First-principles data

compound	symmetry	method	shear modulus [GPa]	Young's modulus [GPa]
orthorhombic Al1 K5 O4	Pbca	DFT (r2SCAN)	19	48
K3Bi2V3O12	C2/c	DFT (r2SCAN)	26	65
Ag3Cd3Ga11Te20	R3	r2SCAN+rVV10	18	44
rhombohedral Se1 Tl2	R3̄m	r2SCAN+rVV10	8	22
tetragonal O3 Pt1 Zn2	P4̄m2	DFT (r2SCAN)	38	107
rhombohedral Mg4 O5 Sc1	R3̄m	DFT (r2SCAN)	128	307
Ba2ScIrO6	Fm-3m	DFT (r2SCAN)	93	234
orthorhombic O4 Ru1 Tl2	Pnma	DFT (r2SCAN)	7	18